First-principles data

* gaseous ScCl3(SMe2), name: trichloro(dimethyl sulfide)scandium: G0W0@ωB97X-D3(BJ)//ωB97X-D3(BJ) (remark: not checked against measurements) IE of occupied level 7, numbered from the top with degenerate levels merged 13.2 eV, IE of occupied level 8, numbered from the top with degenerate levels merged 14.2 eV, IE of occupied level 9, numbered from the top with degenerate levels merged 15.6 eV, IE of occupied level 10, numbered from the top with degenerate levels merged 16.0 eV, IE of occupied level 11, numbered from the top with degenerate levels merged 16.6 eV, IE of occupied level 12, numbered from the top with degenerate levels merged 21.0 eV
* CH$_3$ on (211)-oriented rhodium with a preadsorbed MeCp density of 1.7 × 10¹⁴ cm⁻², simulation cell of 1.78 nm² in the surface plane: rev-vdW-DF2 (remark: the layer has a lower arrangement that the search missed) net Bader charge of the adsorbate -0.23 e, adsorption-induced work function change -0.07 eV, wavenumber of the stiffest harmonic adsorbate mode 3000 1/cm
* ZrSiO4 (space group I41/amd), Ga on Si's site, with the pure elements as reservoirs: r2SCAN with HSE06 band edges (remark: not checked against measurements) defect formation energy at mid-gap 3.96 eV, favoured charge state with the Fermi energy at the middle of the band gap -1 e
* α-quartz GeO$_2$ (space group P3$_1$21, no. 152), interstitial chlorine atom (Cl$_{i}$), at the energy minimum of the migration path: r2SCAN meta-GGA (remark: a rival form or path lies close; not checked against measurements) lowest principal value of the elastic dipole tensor for q = -1, E$_F$ = E$_{VBM}$ (positive = expansive) 6.4 eV, intermediate principal value of the elastic dipole tensor (positive = expansive) for charge state -1, Fermi level at the VBM 8.0 eV, most positive principal value of the elastic dipole tensor for charge state -1, Fermi level pinned at the VBM (positive for an expansive defect) 11.4 eV